Computed values

According to DFT-PBEsol, random substitution of molybdenum by titanium in cubic Mo [Im-3m] (6.0 defects per 100 lattice sites) has a d_min(Ti–Ti) of 2.74 Å, a minimum interatomic distance r_min for Ti-Mo pairs of 2.68 Å and a d_min(Mo–Mo) of 2.67 Å.
According to DFT-r2SCAN, a (0001) slab of hexagonal CrSi2 [P6222] (C40 crystal cleaved between atomic layers separated by 2.10 Å, 18.9 Å slab ending in Cr and Si at both top and bottom, after relaxation in the 1×1 surface unit cell) has a work function of 4.26 eV. As measured, CrSi2 (C40, P6222) has a work function of 3.9 eV.
According to DFT-HSE06, P_Si-P_Si in hafnon (HfSiO4) (charge +1, spin 1/2, about C1 symmetry, nucleus: P with 4 O at 1.60 to 1.68 Å, part of the defect and with the most spin) (remark: this charge is never the stable one; the isotropic part lacks core polarization) has an A_iso(³¹P) of 2970 MHz and a dipolar ³¹P hyperfine coupling T (A∥ = A_iso + 2T) of 130 MHz.
According to DFT-PBEsol, the band of the antisymmetric Mo-O stretch of O bonded to Mo and W (mixed with the W-O stretch of O bonded to Mo and W; one mode per cell) at the reacting site after the step MoO2Cl2 → MoO2Cl* + Cl* on clean (001) facet of m-WO3 (1.1 nm² per periodic cell) (remark: not checked against measurements; the product may have lower forms; less sure, as it couples to atoms that were held) has an infrared band strength per cell for out-of-plane polarisation of 92 km/mol.
At the RPBE on r2SCAN geometries level, substitutional Re on the Zr site in amorphous Cu50Zr50 (arithmetic mean over sites) (remark: not checked against measurements; a learned potential made the glass; only 1 site gave a value) shows a substitutional formation energy referenced to bulk Re and bulk Zr of 0.87 eV.
At the r2SCAN+rVV10 level, a 3-atom Ir cluster on bare monoclinic ZrO2(-111) (lowest flat-lying form) shows a min. d(Ir–Ir), intracluster of 2.47 Å, a shortest adsorbate–O(surface) distance of 2.04 Å, a q_B(cluster) of -0.02 e, a net Hirshfeld spin moment of the cluster of 1.0 μB and a metal–support adhesion energy of the whole cluster, with the free cluster held in its adsorbed shape (positive if bound) of 5.90 eV.
According to DFT-r2SCAN, an O atom (bonded to 1 In, 1 Ga and 1 Zn; 2.74 Å from the defect) at an O vacancy holding one H (charge -1; as H on metal; the missing O was bonded to 1 In, 1 Ga and 1 Zn; nearest metals Zn at 1.5 Å, In at 2.1 Å, Ga at 2.5 Å, Zn at 3.3 Å and Zn at 3.4 Å) in amorphous mixed oxide of indium, gallium and zinc in the atomic proportions 5:1:3 (remark: not checked against measurements; a learned potential made the glass; it may ionize in a larger cell; metals trap two of the electrons, and in HSE06 such forms are almost never as stable as charge +1; without the cell's charged background, about 0.2 eV higher per unit of positive charge; with the core hole its sign may differ) has an initial-state oxygen 1s core-electron binding energy minus its mean value in the film without defects of -0.34 eV and an initial-state O 1s core-level binding energy shift relative to the same atom in the defect-free structure of -0.10 eV.
According to CCSD(T)//ωB97X-D3(BJ), the gas-phase dissociative electron attachment e⁻ + MnMe(CO)3 → Mn(CO)3⁻ + CH3 (remark: not checked against measurements; some of this molecule's thresholds have a large triples correction; a ground state's spin is unsure) has a 0 K thermochemical limit for the reaction of 1.21 eV.
According to r2SCAN+rVV10, a surface W atom (bonded to 10 W, and to Zn of the adsorbate; level with the adsorbate-free surface's top heavy atom; one of 3 alike) beside intact adsorbed ZnEt2 on bare W(110) (coverage 0.88 per nm²) (remark: at best metastable, as a reacted form is lower) has a shortest W–W bond length of 2.67 Å, an upper end of the W–W bond-length range of 3.24 Å and a W–Zn bond length to the adsorbate of 2.57 Å.
At the r2SCAN+rVV10 level, the band of the skeletal bend at C bonded to O and W (mixed with the skeletal bend at W bonded to five C and four Ru; the higher in wavenumber of 2 such; 5 modes per cell) at the reacting site after the step W(CO)6 → W(CO)5* + CO* on bare (0001)-oriented Ru (1.0 nm² per periodic cell) (remark: such values missed their lab check in r2SCAN+rVV10; the product may have lower forms) shows a harmonic wave number of the lowest-energy mode in the band of 445 1/cm and a maximum harmonic wavenumber among the band's modes of 515 1/cm.
At the PBEsol ΔSCF on r2SCAN+rVV10 geometries level, a C atom (in a molecule with no bond to the surface; bonded to 3 H and Si; one of 3 alike) of intact adsorbed SiMe3(NMe2) on non-crystalline Si3N4 functionalized with NH2 at 4.3 groups/nm² and NH at 4.3 groups/nm² (surface coverage 0.86 nm⁻²) (remark: not checked against measurements; one small patch, and a learned potential made the glass; the surface is metastable, as it has a lower form) shows a XPS chemical shift of C 1s with respect to C bonded to 3 H and one Si in gaseous (dimethylamino)trimethylsilane of -0.82 eV.
According to HISS, an N dangling bond (backed by three Ga) with added F near the interface of Al2O3 on GaN(0001) (1.3 Å into the GaN from interface 2, the N face, (000-1), of GaN against Al2O3) (remark: one site in one model; the site was built around H, so may be tight; a lower structure may be missing; the passivant doesn't stay bonded at the defect; the defect moves or rebonds away from this site; not checked against measurements) has a passivation energy referenced to molecular F2 (negative = exothermic, E_F at mid-gap of GaN) of -2.02 eV and a defect passivation reaction energy from HF evolving 1/2 H2, exothermic negative, E_F at midgap of GaN of 1.02 eV.
According to DFT-r2SCAN, Ge-substituted ZnO (P63mc, Zn-site dopant fraction 2.08%, dopant density 8.8×10²⁰ cm⁻³) (periodically repeated neutral impurity with 3m point symmetry, at the pure host's r2SCAN lattice constants, SOC not included) (remark: the same calculation in HSE06 missed its lab check; the Fermi level is uncertain) has a height of the Fermi level above the valence band top of 2.573 eV and a blue shift of the absorption edge of 1.518 eV.
According to harmonic transition-state theory on optB88-vdW//rev-vdW-DF2, the reaction AlH2(CH3)* → AlH(CH3)* + H* on Al/Cu-terminated η2-CuAl(001) (axes b < c < a) (remark: the same calculation in rev-vdW-DF2 missed its lab check on barriers) has a 200 °C forward rate constant, log10(k/s⁻¹) of 7.0, a 300 °C forward rate constant, log10(k/s⁻¹) of 8.2, a 400 °C forward rate constant, log10(k/s⁻¹) of 9.0, a log10 k_b (s⁻¹ per site, unit coverages) at 300 °C of 8.4 and a reactive sticking coefficient at 300 °C (log10) of 0.0.
At the DFT-r2SCAN level, an O atom (bonded to 2 In, 1 Ga and 1 Zn; 2.74 Å from the defect) at an O vacancy holding one H (charge +1; as H on metal; the missing O was bonded to 1 In, 1 Ga and 1 Zn; nearest metals In at 1.7 Å, Zn at 2.1 Å, Ga at 2.4 Å, In at 3.2 Å and In at 3.4 Å) in amorphous mixed oxide of indium, gallium and zinc in the atomic proportions 2:3:1 (remark: such values missed their lab check; a learned potential made the glass; includes a lasting rearrangement of the glass) shows a ¹⁷O C_Q of -2.38 MHz and a quadrupolar asymmetry of 0.45.
At the PBEsol on HSE06 geometries level, Ca_Al-C_Al in alpha-Al2O3 (charge +1, spin 1/2, about C1 symmetry, nucleus: O with 2 Al at 1.80 to 1.83 Å and 1 Ca at 2.08 Å, with the most spin) (remark: a lower, rearranged state exists) shows an a_iso(¹⁷O) of -50.9 MHz, an anisotropic ¹⁷O hyperfine coupling constant b (A∥ = a + 2b) of -82.5 MHz, an eQV_zz/h at the ¹⁷O nucleus of -8.92 MHz and an integrated spin magnetization in the atom's Voronoi volume of 0.527 electrons.
At the DFT-PBEsol level, the band of the Mo-H stretch of MoH bonded to two N and O (one mode per cell) at the reacting site after the step O-Mo(NMe2)3* → O-MoH(NMe2)2* + MeN=CH2 (earlier: Mo(NMe2)4 binds at O-H and loses NMe2 as HNMe2) on alpha-cristobalite SiO2 (101) surface carrying 4.9 × 10¹⁴ single silanols/cm² (1.6 nm² per periodic cell) (remark: the product may have lower forms) shows an average interatomic distance in the bonds that stretch of 1.725 Å.
According to DFT-r2SCAN, an O atom (bonded to 1 In and 3 Zn; 3.12 Å from the defect) at interstitial H (charge +1; as a hydroxyl; nearest metals Zn at 2.4 Å, Ga at 2.7 Å, Zn at 2.8 Å, Ga at 2.8 Å and Zn at 2.9 Å) in amorphous InGaZnO4 with a low mass density of 5.53 g cm⁻³ (remark: such values missed their lab check; a learned potential made the glass) has a ¹⁷O C_Q of 2.99 MHz and a quadrupolar asymmetry of 0.43.
At the DFT-HSE06 level, La_Hf-F_O in baddeleyite-type HfO2 (charge +1, spin 1/2, on the O site with 3 Hf at a mean 2.08 Å, about C1 symmetry, nucleus: O with 1 O at 2.09 Å and 4 Hf at 2.21 to 2.46 Å, 2.09 Å from the atom with the most spin) shows a smallest-magnitude principal value of the ¹⁷O hyperfine tensor of 0.37 MHz, an oxygen-17 hyperfine interaction tensor eigenvalue with the middle absolute value of -0.60 MHz, a principal component of A(¹⁷O) with the largest absolute value of -221 MHz and a core-polarization contribution to the ¹⁷O isotropic hyperfine coupling constant of 63.2 MHz.
At the HISS level, an O vacancy with added H and F near the interface of amorphous Al2O3 on β-Ga2O3(-201) (site 1.1 Å deep in the β-Ga2O3 layer from interface 1) (remark: one site in one model; shallow levels aren't counted; its depth differs with its charge) shows a stable charge across the gap of β-Ga2O3 of 2 e.
According to B3LYP-D4/C-PCM with no outer waters, Ce(C6H4O2)2(C6H5O2)(OH)³⁻ (aq) (roughly octahedral, doublet, ligand bound by 5 phenolic O, protonated at phenolic O; ligand, in any protonation state: catecholate) has a shortest bond length from Ce to the ligand's phenolic O of 2.407 Å, a longest bond length from Ce to the ligand's phenolic O of 2.471 Å and a cerium–hydroxide bond length of 2.326 Å.
According to transition-state theory with Eckart tunneling on PBE0-D3(BJ)//ωB97X-D3(BJ), the gas-phase reaction AlH(CH3)Cl + H2 → AlH2Cl + CH4 (remark: the same calculation in ωB97M-V missed its lab check on rates) has a log10(k_∞/cm³ molecule⁻¹ s⁻¹) at 100 °C of -26.9, a log10(k_∞/cm³ molecule⁻¹ s⁻¹) at 200 °C of -23.9, a log10(k_∞/cm³ molecule⁻¹ s⁻¹) at 300 °C of -21.9 and a log10(k_∞/cm³ molecule⁻¹ s⁻¹) at 400 °C of -20.5.
At the DFT-PBEsol level, hexagonal Co [P63/mmc] (constant hydrostatic P = 8 GPa, tension ∥ [0001], other σ_ij relaxed, σ and ε referenced to the state under P alone) (remark: past the first instability in PBEsol) shows a strain perpendicular to both the pulling direction and [2-1-10] at 27.5% axial extension of -3.5 %, a strain perpendicular to both the pulling direction and [2-1-10] at 30% axial extension of -3.7 %, a strain perpendicular to both the pulling direction and [2-1-10] at 32.5% axial extension of -3.9 %, a strain perpendicular to both the pulling direction and [2-1-10] at 35% axial extension of -4.0 % and a strain perpendicular to both the pulling direction and [2-1-10] at 37.5% axial extension of -4.1 %.
At the DFT-r2SCAN level, cubic FeAl [Pm-3m] (tensile axis ∥ [100], all other σ_ij = 0) (remark: a lower, probably false magnetic state was set aside) shows a tensile modulus at low strain of 201 GPa.
At the one-shot HSE06 on r2SCAN+rVV10 orbitals and geometries level, a substrate-free ZrO2 film 6 cation layers thick, cut parallel to the (001) plane of the monoclinic P21/c crystal (2×1 cell, bare faces, 1 lanthanum in place of zirconium and 1 fluorine in place of oxygen per 54 Å² cell, dopants in the first cation layer from the surface) (remark: not checked against measurements; the k-mesh can miss a band edge) shows a dopant-side surface ionization potential of 7.39 eV, an ionization energy at the surface far from the dopants of 8.85 eV, a depth of the conduction band minimum below the vacuum level of the face near the dopants of 1.87 eV, an electron affinity (EA) at the face farther from the dopants of 3.33 eV and a calculated E_g (counting any surface states) of 5.52 eV.
At the rev-vdW-DF2 level, decomposition of adsorbed RhO(CH2CHCHCH2) to adsorbed RhO and adsorbed CH2CHCHCH2 on the Rh(100) surface (remark: this method missed its lab check) shows a forward activation barrier from the adsorbed reactant of 0.42 eV.
According to r2SCAN+rVV10, the reaction Na-O + NH3 → Na-NH2 + H-O of one molecule with one Na-O bond in Na2Si2O5 with an amorphous structure (one 2.24 Å bond picked as representative, attacked Na with 5 O and leaving O with 1 Si + 3 Na at 86°/116°/120° to the bond, unexposed site) (remark: a learned potential made the glass) has an attacked-Na Bader charge of 0.88 e and an atoms-in-molecules (AIM) net charge of the leaving oxygen of -1.61 e.
According to DFT-r2SCAN, interstitial Ge in amorphous Hf41Si11N48 (seeded in the largest open-volume sites and relaxed, site-averaged) (remark: not checked against measurements; a learned potential made the glass) has an E_sol vs. bulk Ge of 0.92 eV.
According to PBEsol ΔSCF on r2SCAN+rVV10 geometries, a Ge atom (in GeH3; bonded to 3 H, and to O of the surface) of reacted GeH4 (split into GeH3 (on O) and H (on Ga)) on bare (010) face of beta-Ga2O3 (surface coverage 0.73 nm⁻²) (remark: not checked against measurements; the surface is metastable, as it has a lower form; a 3p hole stands in for the 3d one; other products may be lower) has a Ge 3d5/2 core-level shift with respect to Ge bound to 4 H atoms in gaseous GeH4 of 0.03 eV.
According to r2SCAN+rVV10 on r2SCAN geometries, an extra Ta atom in organosilicate glass (SiCOH) with CH2 as a quarter of its bridges (charge 0, mean over cells) (remark: not checked against measurements; the glass is a bond-switching model; a lower path may be missing) has a migration barrier over 10 Å from the lowest-energy site of 3.41 eV.
According to r2SCAN on HSE06 geometries, Ge on La's site in hexagonal La2O3 [P-3m1] (charge -2, spin 1/2, about C1 symmetry, nucleus: O with 3 La at 2.24 to 2.33 Å, 2.66 Å from the atom with the most spin) (remark: this charge is never the stable one; in a test radical the isotropic part was over 25% off the all-electron value) has an a_iso(¹⁷O) of -10.4 MHz and an anisotropic ¹⁷O hyperfine coupling constant b (A∥ = a + 2b) of -5.95 MHz.
According to optB86b-vdW on r2SCAN geometries, vacancy-mediated calcium diffusion in cubic TiN [Fm-3m] (on the Ti sublattice, in a pair with one Ti vacancy) (remark: not checked against measurements) has a solute–vacancy binding energy (positive = attractive) of 0.02 eV.